crystal  space group  case  functional  result
Al$_{2}$MgO$_{4}$ spinel  Fd$\bar{3}$m  Ru on the Mg site  DFT (r2SCAN)  Bader charge on Ru for defect charge state q = +4 2.16 e; Bader charge on Ru for defect charge state q = +3 1.96 e; Bader charge on Ru for defect charge state q = +2 1.74 e; Bader charge on Ru for defect charge state q = +1 1.64 e; Bader charge on Ru for defect charge state q = 0 1.20 e; Bader charge on Ru for defect charge state q = -1 0.63 e
rhombohedral BaO$_{3}$Ti  -  Ru on the Ti site  DFT (r2SCAN)  Bader charge on Ru for defect charge state q = -2 1.36 e
bixbyite Dy$_{2}$O$_{3}$  -  interstitial Ru atom  DFT (r2SCAN)  Bader charge on Ru for defect charge state q = +5 1.91 e; Bader charge on Ru for defect charge state q = +4 1.60 e; Bader charge on Ru for defect charge state q = +3 1.28 e; Bader charge on Ru for defect charge state q = +2 0.89 e; Bader charge on Ru for defect charge state q = +1 0.51 e; Bader charge on Ru for defect charge state q = 0 0.12 e